We ran PBE0-D3(BJ)//ωB97X-D3(BJ) on the gas-phase abstraction AlF3 + GeH3 → AlF2 + GeH3F and found that its enthalpy of reaction at 298 K is 105.0 kJ/mol.

We ran ωB97M-V//ωB97X-D3(BJ) on SiH3N(CH3)2 + HBr → SiH2BrN(CH3)2 + H2 (gas-phase protonolysis) and found that its enthalpy of reaction at 298 K is -98.1 kJ/mol, its ΔGr at 1 bar and 100 °C is -86.0 kJ/mol, its ΔGr at 1 bar and 200 °C is -82.6 kJ/mol, its ΔGr at 1 bar and 300 °C is -79.4 kJ/mol and its ΔGr at 1 bar and 400 °C is -76.3 kJ/mol.

When Rh(hfac)(CO) + Si2H6 → Rh(SiH3)2(hfac)(CO) (gas phase, oxidative addition) (hfac: hexafluoroacetylacetonate) is calculated with PBE0-D3(BJ)//ωB97X-D3(BJ) (remark: the same calculation in ωB97M-V missed its lab check on transition metals' reaction enthalpies; the bond is only partly broken in the product), the enthalpy of reaction at 298 K is -208.2 kJ/mol.

When the vapor-phase ligand metathesis of Hf(CH3)3Cl with Al(CH3)3 giving Hf(CH3)4 and Al(CH3)2Cl is calculated with r²SCAN-D4//ωB97X-D3(BJ) (remark: not checked against measurements), the enthalpy of reaction at 298 K is 41.9 kJ/mol.

When the vapor-phase ligand metathesis of WO(CH3)3Cl with Al(CH3)3 giving WO(CH3)4 and Al(CH3)2Cl is calculated with PW6B95-D3(BJ)//ωB97X-D3(BJ) (remark: not checked against measurements), the enthalpy of reaction at 298 K is -1.4 kJ/mol.

When the gas-phase protolysis Ir(EtCp)(CO)2 + CH3OH → Ir(CH3O)(CO)2 + EtCpH (EtCpH: 1-ethylcyclopentadiene) is calculated with PBE0-D3(BJ)//ωB97X-D3(BJ) (remark: the same calculation in ωB97M-V missed its lab check on transition metals' reaction enthalpies), the enthalpy of reaction at 298 K is 159.2 kJ/mol.

When the vapor-phase ligand metathesis of Hf(CH3)2Cl2 with Al(CH3)3 giving Hf(CH3)3Cl and Al(CH3)2Cl is calculated with r²SCAN-D4//ωB97X-D3(BJ) (remark: not checked against measurements), the enthalpy of reaction at 298 K is 35.4 kJ/mol.

When the vapor-phase ligand metathesis of Sn(CH3)4 with SiCl(CH3)3 giving Sn(CH3)3Cl and Si(CH3)4 is calculated with ωB97M-V//ωB97X-D3(BJ) (remark: not checked against measurements), the enthalpy of reaction at 298 K is -15.8 kJ/mol, the ΔGr at 1 bar and 100 °C is -14.4 kJ/mol, the ΔGr at 1 bar and 200 °C is -14.0 kJ/mol, the ΔGr at 1 bar and 300 °C is -13.6 kJ/mol and the ΔGr at 1 bar and 400 °C is -13.2 kJ/mol.

We ran ωB97M-V//ωB97X-D3(BJ) on the gas-phase reaction of the iridium amidinate complex Ir(Me-amd)(CO)2 with CH3 to form Ir(CH3NC(CH3)NCH2)(CO)2 and CH4 (Me-amd: N,N'-dimethylacetamidinate) (remark: this method missed its lab check on transition metals' reaction enthalpies) and found that its enthalpy of reaction at 298 K is -73.6 kJ/mol, its ΔGr at 1 bar and 100 °C is -65.4 kJ/mol, its ΔGr at 1 bar and 200 °C is -63.8 kJ/mol, its ΔGr at 1 bar and 300 °C is -62.2 kJ/mol and its ΔGr at 1 bar and 400 °C is -60.6 kJ/mol.

When the gas-phase silylation NbH3Cp2 + SiH4 → NbH3(SiH3)Cp + CpH is calculated with r²SCAN-D4//ωB97X-D3(BJ) (remark: not checked against measurements), the enthalpy of reaction at 298 K is 273.6 kJ/mol.

When the reaction of Mo(N(CH3)2)4 with Si2H6 in the gas phase to give MoH(N(CH3)2)3 and CH3N(CH3)SiH2SiH3 is calculated with PW6B95-D3(BJ)//ωB97X-D3(BJ) (remark: not checked against measurements), the enthalpy of reaction at 298 K is 45.3 kJ/mol.

We ran PW6B95-D3(BJ)//ωB97X-D3(BJ) on the gas-phase ligand exchange PtHF5 + AlH3 → PtH2F4 + AlH2F (remark: not checked against measurements; a species has a lower, rearranged form; strong spin-orbit coupling is left out) and found that its enthalpy of reaction at 298 K is -639.8 kJ/mol.

When the oxidative addition Ru(CH2CHCH2)2(g) + HI(g) → RuH(CH2CHCH2)2I(g) is calculated with CCSD(T)//ωB97X-D3(BJ) (remark: the same calculation in ωB97M-V missed its lab check on transition metals' reaction enthalpies; a species has a lower, rearranged form), the enthalpy of reaction at 298 K is -184.8 kJ/mol.

We ran ωB97M-V//ωB97X-D3(BJ) on the gas-phase protolysis Rh(EtCp)(chd) + HBr → Rh(chd)Br + EtCpH (EtCpH: 1-ethylcyclopentadiene, chd: 1,3-cyclohexadiene) (remark: this method missed its lab check on transition metals' reaction enthalpies) and found that its enthalpy of reaction at 298 K is 73.4 kJ/mol, its ΔGr at 1 bar and 100 °C is 53.7 kJ/mol, its ΔGr at 1 bar and 200 °C is 48.7 kJ/mol, its ΔGr at 1 bar and 300 °C is 43.9 kJ/mol and its ΔGr at 1 bar and 400 °C is 39.3 kJ/mol.

We ran PBE0-D3(BJ)//ωB97X-D3(BJ) on the vapor-phase ligand metathesis of SnHCl3 with BH3 giving SnH2Cl2 and BH2Cl (remark: not checked against measurements) and found that its enthalpy of reaction at 298 K is -24.6 kJ/mol.

We ran ωB97M-V//ωB97X-D3(BJ) on the gas-phase reaction Ru(chd)(CO)2 + Si(OH)(NH2)3 → RuH(OSi(NH2)3)(chd)(CO)2 (second reactant: a molecular model of a silanol on nitride; surface modeled: silicon nitride; chd: 1,3-cyclohexadiene) (remark: not checked against measurements; the new group bends back onto the metal, which a surface may not allow) and found that its enthalpy of reaction at 298 K is -67.4 kJ/mol, its ΔGr at 1 bar and 100 °C is 6.5 kJ/mol, its ΔGr at 1 bar and 200 °C is 27.7 kJ/mol, its ΔGr at 1 bar and 300 °C is 49.1 kJ/mol and its ΔGr at 1 bar and 400 °C is 70.5 kJ/mol.

We ran ωB97M-V//ωB97X-D3(BJ) on GaH2(C2H5) + H2 → GaH3 + C2H6 (gas-phase protonolysis) and found that its enthalpy of reaction at 298 K is -30.6 kJ/mol, its ΔGr at 1 bar and 100 °C is -31.7 kJ/mol, its ΔGr at 1 bar and 200 °C is -31.6 kJ/mol, its ΔGr at 1 bar and 300 °C is -31.2 kJ/mol and its ΔGr at 1 bar and 400 °C is -30.4 kJ/mol.

When the gas-phase protolysis Mo(OH)3Cl2 + H2O → Mo(OH)4Cl + HCl is calculated with CCSD(T)//ωB97X-D3(BJ) (remark: the same calculation in ωB97M-V missed its lab check on transition metals' reaction enthalpies), the enthalpy of reaction at 298 K is 11.8 kJ/mol.

We ran r²SCAN-D4//ωB97X-D3(BJ) on the gas-phase abstraction Rh(MeCp)(chd) + Cl → Rh(cyclo[C(CH2)CHCHCHCH])(chd) + HCl (chd: 1,3-cyclohexadiene) (remark: the same calculation in ωB97M-V missed its lab check on transition metals' reaction enthalpies) and found that its enthalpy of reaction at 298 K is -68.2 kJ/mol.

We ran PBE0-D3(BJ)//ωB97X-D3(BJ) on the gas-phase ligand exchange Sc(C2H5)2Br + Zn(C2H5)2 → Sc(C2H5)3 + Zn(C2H5)Br (remark: not checked against measurements) and found that its enthalpy of reaction at 298 K is 67.5 kJ/mol.

When SiH2I2 + (CH3)2NNH2 → SiH2INHN(CH3)2 + HI (gas-phase protonolysis) is calculated with ωB97M-V//ωB97X-D3(BJ), the enthalpy of reaction at 298 K is 5.3 kJ/mol, the ΔGr at 1 bar and 100 °C is 14.0 kJ/mol, the ΔGr at 1 bar and 200 °C is 16.6 kJ/mol, the ΔGr at 1 bar and 300 °C is 19.1 kJ/mol and the ΔGr at 1 bar and 400 °C is 21.5 kJ/mol.

We ran PBE0-D3(BJ)//ωB97X-D3(BJ) on the bimolecular gas-phase abstraction step F + SiH(CH3)3 → Si(CH3)3 + HF and found that its enthalpy of reaction at 298 K is -174.0 kJ/mol.

When the vapor-phase ligand metathesis of WH(O)2Cl with AlH3 giving WH2(O)2 and AlH2Cl is calculated with ωB97M-V//ωB97X-D3(BJ) (remark: not checked against measurements), the enthalpy of reaction at 298 K is -14.1 kJ/mol, the ΔGr at 1 bar and 100 °C is -16.6 kJ/mol, the ΔGr at 1 bar and 200 °C is -17.2 kJ/mol, the ΔGr at 1 bar and 300 °C is -17.7 kJ/mol and the ΔGr at 1 bar and 400 °C is -18.3 kJ/mol.

When Sn(NH2)2Cl2 + NH3 → Sn(NH2)3Cl + HCl (gas-phase protonolysis) is calculated with r²SCAN-D4//ωB97X-D3(BJ), the enthalpy of reaction at 298 K is 84.3 kJ/mol.

We ran ωB97M-V//ωB97X-D3(BJ) on the gas-phase conversion of WOCl4 to WO(SiCl3)Cl3 via silylation by Si2Cl6 with release of SiCl4 (remark: not checked against measurements) and found that its enthalpy of reaction at 298 K is -30.4 kJ/mol, its ΔGr at 1 bar and 100 °C is -30.2 kJ/mol, its ΔGr at 1 bar and 200 °C is -30.5 kJ/mol, its ΔGr at 1 bar and 300 °C is -30.9 kJ/mol and its ΔGr at 1 bar and 400 °C is -31.4 kJ/mol.

We ran ωB97M-V//ωB97X-D3(BJ) on the vapor-phase ligand metathesis of Nb(CH3)3Cl2 with Zn(C2H5)2 giving Nb(C2H5)(CH3)2Cl2 and Zn(C2H5)(CH3) (remark: not checked against measurements) and found that its enthalpy of reaction at 298 K is -16.8 kJ/mol, its ΔGr at 1 bar and 100 °C is -21.6 kJ/mol, its ΔGr at 1 bar and 200 °C is -22.9 kJ/mol, its ΔGr at 1 bar and 300 °C is -24.2 kJ/mol and its ΔGr at 1 bar and 400 °C is -25.6 kJ/mol.

We ran PW6B95-D3(BJ)//ωB97X-D3(BJ) on the gas-phase reaction Mo(N(CH3)2)4 + SiH(NH2)3 → MoH(N(CH3)2)3 + Si(NH2)3(N(CH3)2) (second reactant: a molecular model of a hydride on nitride; surface modeled: silicon nitride) (remark: not checked against measurements) and found that its enthalpy of reaction at 298 K is 16.4 kJ/mol.

We ran r²SCAN-D4//ωB97X-D3(BJ) on the gas-phase ligand exchange WBr5 + SiCl4 → WBr4Cl + SiBrCl3 (remark: not checked against measurements; strong spin-orbit coupling is left out) and found that its enthalpy of reaction at 298 K is 6.6 kJ/mol.

We ran PW6B95-D3(BJ)//ωB97X-D3(BJ) on the gas-phase ligand exchange Sn(C2H5)Cl + Zn(C2H5)2 → Sn(C2H5)2 + Zn(C2H5)Cl (remark: not checked against measurements) and found that its enthalpy of reaction at 298 K is 0.6 kJ/mol.

We ran ωB97M-V//ωB97X-D3(BJ) on the gas-phase ligand exchange Mo(CH2CHCH2)4 + SiH2Cl2 → Mo(CH2CHCH2)3Cl + SiH2ClCH2CHCH2 (remark: not checked against measurements) and found that its enthalpy of reaction at 298 K is 19.9 kJ/mol, its ΔGr at 1 bar and 100 °C is -4.2 kJ/mol, its ΔGr at 1 bar and 200 °C is -9.6 kJ/mol, its ΔGr at 1 bar and 300 °C is -14.9 kJ/mol and its ΔGr at 1 bar and 400 °C is -20.0 kJ/mol.

We ran PW6B95-D3(BJ)//ωB97X-D3(BJ) on the gas-phase ligand exchange Cu(dmap)2 + AlH(CH3)2 → CuH(dmap) + Al(dmap)(CH3)2 (dmap: 1-dimethylamino-2-propoxide) (remark: not checked against measurements) and found that its enthalpy of reaction at 298 K is -89.4 kJ/mol.

When the gas-phase ligand exchange B(CH3)3 + Si(CH3)3(N(CH3)2) → B(CH3)2(N(CH3)2) + Si(CH3)4 is calculated with PW6B95-D3(BJ)//ωB97X-D3(BJ) (remark: not checked against measurements), the enthalpy of reaction at 298 K is -76.4 kJ/mol.